{"compound": "GeSi2O6", "space_group": "C2", "method": "HSE06@PBE", "computed band gap [eV]": 6.30}